Simulation summary

- ZnInAsTe (space group R3m), Bi substituting for Te, 1 in 7: HLE16 maximum site-projected spin moment 0.271 μB
- cubic UNi5 (space group F-43m), substitutional palladium impurity at the nickel site (Pd_Ni) (16-fold site), site fraction 1/20: r2SCAN (remark: doubtful) maximum site-projected spin moment 0.892 μB